DFT results

At the BEEF-vdW on rev-vdW-DF2 geometries level, an ordered monolayer of the amine C12H27N (R-NH2 → RNH2*, R = dodecyl) on bare Pd(111) (5.09 molecules per nm², 1 per cell) (remark: this kind of calculation missed its lab check; r2SCAN+rVV10's magnetism here may be an artefact; such changes were mostly too negative) shows a work function shift ΔΦ on coating of -3.13 eV.
At the r2SCAN+rVV10 on rev-vdW-DF2 geometries level, an ordered monolayer of the carboxylic acid C3H6O2 (R-COOH → RCOO* + ½ H2, R = ethyl) on clean Pt(111) (3.75 molecules per nm², 1 per cell) (remark: this kind of calculation missed its lab check; such changes were mostly too negative) shows a work function shift ΔΦ on coating of -1.92 eV.
At the optB88-vdW on rev-vdW-DF2 geometries level, an ordered monolayer of the carboxylic acid C13H23F3O2 (R-COOH → RCOO* + ½ H2, R = 12,12,12-trifluorododecyl) on bare Al(111) (4.84 molecules per nm², 1 per cell) (remark: this kind of calculation missed its lab check; such changes were mostly too negative; noisy by about 0.05 eV; a thicker slab binds a little more weakly) shows a work function shift ΔΦ on coating of -0.03 eV.
According to optB88-vdW on rev-vdW-DF2 geometries, an ordered monolayer of the phosphonic acid C12H11O3P (R-PO(OH)2 → RPO3H* + H*, R = biphenyl-4-yl, H* on a surface anion) on unmodified GaN (10-10) surface (3.04 molecules per nm², 1 per cell) (remark: this kind of calculation missed its lab check; such changes were mostly too negative; protons moved, so the layer isn't quite the equation's product) has a Φ_coated − Φ_uncoated (step in E_vac at zero band bending) of 0.77 eV.
According to BEEF-vdW on rev-vdW-DF2 geometries, an ordered monolayer of the phosphonic acid C8H19O3P (R-PO(OH)2 → RPO3H* + ½ H2, R = octyl) on bare NiAl(110) (4.33 molecules per nm², 1 per cell) (remark: this kind of calculation missed its lab check; such changes were mostly too negative) has a work function shift ΔΦ on coating of -1.86 eV.
At the BEEF-vdW on rev-vdW-DF2 geometries level, an ordered monolayer of the thiol C11H22S (R-SH → RS* + ½ H2, R = undec-10-enyl) on clean Ir(111) (5.24 molecules per nm², 1 per cell) (remark: this kind of calculation missed its lab check; such changes were mostly too negative) shows a work function shift ΔΦ on coating of -1.76 eV.
According to BEEF-vdW on rev-vdW-DF2 geometries, an ordered monolayer of the carboxylic acid C7H6O2 (R-COOH → RCOO* + ½ H2, R = phenyl) on bare Ta(110) (3.72 molecules per nm², 2 per cell) (remark: this kind of calculation missed its lab check; such changes were mostly too negative; a carboxylate has bent over, and binds through its carbon too) has a work function shift ΔΦ on coating of -1.19 eV.
At the r2SCAN+rVV10 on rev-vdW-DF2 geometries level, an ordered monolayer of the phosphonic acid C10H6F17O3P (R-PO(OH)2 → RPO3* + H2, R = 1H,1H,2H,2H-perfluorodecyl) on clean Rh(111) (2.68 molecules per nm², 1 per cell) (remark: this kind of calculation missed its lab check; such changes were mostly too negative) shows a work function shift ΔΦ on coating of 1.11 eV.